{"compound": "ScN", "space_group": "Fm-3m", "system": "cleavage on the (211) plane, cut between atomic planes 0.92 Å apart, with Sc and N outermost on both sides", "method": "r2SCAN", "normal traction Tn at rigid opening δ = 1.05 Å [GPa]": 48.9, "normal traction Tn at rigid opening δ = 1.4 Å [GPa]": 39.1, "normal traction Tn at rigid opening δ = 1.9 Å [GPa]": 23.8, "normal traction Tn at rigid opening δ = 2.6 Å [GPa]": 8.95, "normal traction Tn at rigid opening δ = 3.6 Å [GPa]": 2.37}
{"compound": "cubic iridium", "space_group": "Fm3̄m, cubic", "system": "cleavage fracture on a (111) plane decorated with Mn_Ir substitutional defects, 1 Mn per 4 primitive in-plane unit cells (planar density 3.91 × 10¹⁴ cm⁻²), electrically neutral cell, fracture plane between layers initially 2.22 Å apart", "method": "r2SCAN", "normal traction Tn at rigid opening δ = 0.25 Å [GPa]": 34.4, "normal traction Tn at rigid opening δ = 0.45 Å [GPa]": 40.4, "normal traction Tn at rigid opening δ = 0.65 Å [GPa]": 37.7, "normal traction Tn at rigid opening δ = 0.9 Å [GPa]": 30.2, "normal traction Tn at rigid opening δ = 1.4 Å [GPa]": 15.8, "normal traction Tn at rigid opening δ = 2.2 Å [GPa]": 4.64}
{"compound": "cubic copper", "space_group": "Fm3̄m, cubic", "system": "decohesion at a (100) layer of interstitial fluorine atoms, 1 F per 4 primitive in-plane unit cells (planar density 3.92 × 10¹⁴ cm⁻²), electrically neutral cell, fracture plane between layers initially 1.79 Å apart", "method": "r2SCAN", "normal traction Tn at rigid opening δ = 2.2 Å [GPa]": 2.58}
{"compound": "orthorhombic iridium monosilicide", "space_group": "Pnma, orthorhombic", "system": "cleavage along the (100) plane, MnP prototype, lattice parameters b < a < c, cut across a 0.76 Å interplanar gap, each side ending in Si", "method": "r2SCAN", "normal traction Tn at rigid opening δ = 1.05 Å [GPa]": 30.8, "normal traction Tn at rigid opening δ = 1.4 Å [GPa]": 19.0, "normal traction Tn at rigid opening δ = 1.9 Å [GPa]": 8.25, "normal traction Tn at rigid opening δ = 2.6 Å [GPa]": 2.68, "normal traction Tn at rigid opening δ = 3.6 Å [GPa]": 0.66}